Simulation summary

tetragonal ordered Cd0.5Zn0.5S (I-42d, tetragonal) | r2SCAN (remark: doubtful) | lattice thermal conductivity in the c direction at 300 K 9.872 W/m-K
rhombohedral ordered Cd0.25Zn0.75S (R3m, rhombohedral) | PBEsol (remark: doubtful) | lattice thermal conductivity in the c direction at 300 K 8.016 W/m-K